DFT (PBEsol) gives ε-ZrH2 [I4/mmm] (-3.6% strain along [100], no Poisson relaxation) a mean nearest-neighbour (NN) spacing of 2.026 Å, a shortest bond length from H to its first coordination sphere of 2.026 Å and a longest H–neighbour distance in the first coordination sphere of 2.222 Å.

DFT (PBEsol) gives pyrite-type RhSe2 [Pa-3] (on the lattice of OsSe2) a mean nearest-neighbour (NN) spacing of 2.464 Å and a mean Rh-site bond distance (CN = 6) of 2.464 Å.

DFT (PBEsol) gives trigonal Au2CuIn [P3m1] (keeping the Au2AgIn lattice) a mean nearest-neighbour (NN) spacing of 2.792 Å and a mean Cu-site bond distance (CN = 12) of 2.896 Å.

DFT (PBEsol) gives cubic CoAl [Pm-3m] (keeping the RuAl lattice) a mean nearest-neighbour (NN) spacing of 2.577 Å and a mean Co-site bond distance (CN = 8) of 2.577 Å.

DFT (PBEsol) predicts that tetragonal TiTaVC3 [I4mm] (keeping the TiTaNbC3 lattice) has a mean nearest-neighbour (NN) spacing of 2.133 Å and a mean V-site bond distance (CN = 6) of 2.189 Å.

DFT (PBEsol) gives Cu3Au-type NbIr3 (keeping the HfIr3 lattice) a mean nearest-neighbour (NN) spacing of 2.774 Å and a mean Nb-site bond distance (CN = 12) of 2.774 Å.

DFT (PBEsol) gives AlN (+2% biaxial strain in (0001), no Poisson relaxation) a mean nearest-neighbour (NN) spacing of 1.924 Å, a shortest bond length from N to its first coordination sphere of 1.924 Å and a longest N–neighbour distance in the first coordination sphere of 1.925 Å.

DFT (PBEsol) predicts that trigonal GaAl2PSb2 [P3m1] (keeping the GaAl2PAs2 lattice) has a mean nearest-neighbour (NN) spacing of 2.385 Å and a mean Sb-site bond distance (CN = 4) of 2.487 Å.

DFT (PBEsol) predicts that rhombohedral ZnSiN2 [R-3m] (+2% biaxial strain in (11-20), no Poisson relaxation) has a mean nearest-neighbour (NN) spacing of 1.999 Å, a shortest bond length from N to its first coordination sphere of 1.922 Å and a longest N–neighbour distance in the first coordination sphere of 1.955 Å.

DFT (PBEsol) predicts that beta-cristobalite-type GeO2 [I-42d] (remark: doubtful) has a mean nearest-neighbour (NN) spacing of 1.754 Å, a cell parameter a of 5.078 Å and a mean Ge-site bond distance (CN = 4) of 1.754 Å.

DFT (PBEsol) gives trigonal AlBPSb [P3m1] (keeping the GaBPSb lattice) a mean nearest-neighbour (NN) spacing of 2.143 Å and a mean Al-site bond distance (CN = 3) of 2.327 Å.

DFT (PBEsol) predicts that tetragonal InAlP2 [P-4m2] (+1.6% strain along [110], no Poisson relaxation) has a mean nearest-neighbour (NN) spacing of 2.433 Å, a shortest bond length from P to its first coordination sphere of 2.398 Å and a longest P–neighbour distance in the first coordination sphere of 2.541 Å.

DFT (PBEsol) gives V3S2 [R32] (on the lattice of Ni3S2) a mean nearest-neighbour (NN) spacing of 2.161 Å and a mean V-site bond distance (CN = 8) of 2.395 Å.

DFT (PBEsol) gives WTaNb2C4 [P4/mmm] (on the lattice of HfTaNb2C4) a mean nearest-neighbour (NN) spacing of 2.241 Å and a mean W-site bond distance (CN = 6) of 2.241 Å.

DFT (PBEsol) gives trigonal Nb2TiC3 [P-3m1] (keeping the Hf2TiC3 lattice) a mean nearest-neighbour (NN) spacing of 2.250 Å and a mean Nb-site bond distance (CN = 6) of 2.263 Å.

DFT (PBEsol) predicts that cubic MoCu2Al [F-43m] (keeping the NiCu2Al lattice) has a mean nearest-neighbour (NN) spacing of 2.466 Å and a mean Mo-site bond distance (CN = 8) of 2.466 Å.